{"formula": "wurtzite Si0.5Ge0.5", "sg": "No. 186", "case": "+2.4% equibiaxial strain in (0001), other strain components zero", "xc": "DFT-HSE06", "theoretical smallest direct gap [eV]": 0.736}
{"formula": "Mo3Rh2Cu3", "sg": "Amm2", "xc": "DFT-HSE06", "theoretical band gap [eV]": 0.00}
{"formula": "Nb3Pd2", "sg": "I4/mmm", "case": "+3% biaxial strain in the (001) plane, other dimensions held", "xc": "AM05", "density of states within about 0.2 eV of the Fermi level [states/eV per atom]": 0.885}
{"formula": "Li2TaBiO6", "sg": "No. 146", "xc": "BLYP", "mean electron mass [electron masses]": 0.75}
{"formula": "Ga5Al3Sb2As6", "sg": "Amm2", "xc": "DFT-HSE06", "volume [Å³ per atom]": 24.4}
{"formula": "Mg2ZrPd", "sg": "No. 123", "xc": "HSE12", "remark": "doubtful", "mean Fermi velocity [10⁵ m/s]": 4.477}
{"formula": "W2NiPt", "sg": "No. 47", "case": "keeping the W2RuPt lattice", "xc": "DFT-HSE06", "density of states within about 0.2 eV of the Fermi level [states/eV per atom]": 0.551, "mean Fermi velocity [10⁵ m/s]": 4.536}
{"formula": "Ti3NbNi2", "sg": "No. 123", "xc": "PET-OMat-S (machine-learned potential)", "remark": "without LO-TO splitting", "top optical phonon [cm⁻¹]": 291}
{"formula": "K2AlH5", "sg": "No. 123", "xc": "evGW@r2SCAN", "theoretical smallest direct gap [eV]": 6.130}
{"formula": "Ba2SeH2", "sg": "No. 164", "xc": "DFT-PBEsol", "bulk modulus [GPa]": 34}
{"formula": "CaAg2Ge2", "sg": "No. 139", "xc": "DFT-r2SCAN", "lowest optical phonon at the zone centre (negative if imaginary) [cm⁻¹]": 67.20}
{"formula": "ordered Cd0.75Zn0.25S0.25Te0.75", "sg": "No. 160", "case": "under biaxial strain of +3% in the (11-20) plane", "xc": "DFT-PBEsol", "energy relative to the unstrained cell [meV/atom]": 13.11, "mean in-plane stress, positive in tension [GPa]": 2.286}
{"formula": "Zn3Sb6SeS2", "sg": "No. 8", "xc": "B3LYP", "remark": "doubtful: it includes the strain energy of another functional's geometry", "energy of mixing from ZnSb2Se and ZnSb2S in the R3m structure [meV/atom]": -0.996}
{"formula": "AlHf2Ti", "sg": "No. 123", "case": "keeping the HgHf2Ti lattice", "xc": "DFT-r2SCAN", "density of states within about 0.2 eV of the Fermi level [states/eV per atom]": 1.076, "mean Fermi velocity [10⁵ m/s]": 3.068}
{"formula": "RbK4AuSb2", "sg": "No. 166", "xc": "vdW-DF-cx", "volume [Å³ per atom]": 36.9}
{"formula": "B5PAsSb3", "sg": "No. 160", "xc": "SCAN+rVV10", "mean electron mass [electron masses]": 0.31}
{"formula": "RuCo2Ag", "sg": "No. 156", "xc": "MS2", "density of states within about 0.2 eV of the Fermi level [states/eV per atom]": 0.730, "mean Fermi velocity [10⁵ m/s]": 3.736, "spin polarisation near the Fermi level [%]": -25.59, "largest spin moment on one atom [μB]": 1.965}
{"formula": "Pt5AlSn", "sg": "No. 123", "xc": "PET-OMat-S (machine-learned potential)", "bulk modulus [GPa]": 170}
{"formula": "InCu3", "sg": "P-6m2", "xc": "DFT-HSE06", "energy of formation [eV per atom]": 0.18}
{"formula": "perovskite strontium ferrate(IV)", "case": "under biaxial strain of +3% in the (110) plane", "xc": "DFT-r2SCAN", "lowest optical phonon at the zone centre (negative if imaginary) [cm⁻¹]": 120.5}
{"formula": "Ge2Pb5C", "sg": "No. 25", "xc": "DFT-HSE06", "remark": "doubtful: it relaxed to a cell whose proportions differ from the given one's by over 8%", "volume [Å³ per atom]": 27.6}
{"formula": "Mg3Pb4S7", "sg": "No. 166", "case": "+2.25% strain along the [0001] axis, no transverse cell relaxation", "xc": "DFT-r2SCAN", "lowest optical phonon at the zone centre (negative if imaginary) [cm⁻¹]": 28.37}
{"formula": "silver cadmium iodide (Ag2CdI4)", "sg": "No. 121", "case": "+2.4% equibiaxial strain in (100), other strain components zero", "xc": "vdW-DF-cx", "lowest optical phonon at the zone centre (negative if imaginary) [cm⁻¹]": 30.05}
{"formula": "ordered AlP0.6As0.4", "sg": "No. 160", "case": "under biaxial strain of -1.2% in the (0001) plane", "xc": "SCAN0", "theoretical band gap [eV]": 2.82}